Calculations on Sn on In's site near the interface of amorphous HfO2 on amorphous In3GaZn2O8 (2.4 Å into the amorphous In3GaZn2O8 from interface 2, at a site bonded to 6 O) with TASK (remark: one site in one model; shallow levels aren't counted) yield a thermodynamically stable charge state for all Fermi levels in the gap of amorphous In3GaZn2O8 of 1 e.